DFT results

compound	case	functional	remark	result
amorphous In-Ga-Zn oxide (In:Ga:Zn = 10:1:1)	O atom (neighbours Zn at 2.00 Å (which has 4 O), In at 2.09 Å (4 O), In at 2.15 Å (4 O), In at 2.64 Å (6 O); 2.75 Å from the defect) at an O vacancy (charge +1; the missing O was bonded to 4 In; nearest metals In at 2.2 Å, In at 2.3 Å, In at 2.4 Å and In at 2.7 Å)	LAK on r2SCAN geometries	a learned potential made the glass; it may ionize in a larger cell; this form is never the stable one in HSE06	net s spin on the atom (in its PAW sphere) 0.007 electrons; net p spin on the atom (in its PAW sphere) 0.044 electrons
non-crystalline In–Ga–Zn oxide with [In]:[Ga]:[Zn] = 1:3:6	Zn atom (neighbours O at 1.93, 1.95, 2.01 and 2.07 Å; nearest metal Zn at 3.09 Å; 4.46 Å from the defect) at an O vacancy (charge +1; the missing O was bonded to 1 In, 1 Ga and 2 Zn; nearest metals Ga at 1.8 Å, In at 2.0 Å, Zn at 2.1 Å, Zn at 2.1 Å and Zn at 3.5 Å)	LAK on r2SCAN geometries	a learned potential made the glass; this form is never the stable one in HSE06	net s spin on the atom (in its PAW sphere) 0.003 electrons; net p spin on the atom (in its PAW sphere) 0.004 electrons; net d spin on the atom (in its PAW sphere) 0.002 electrons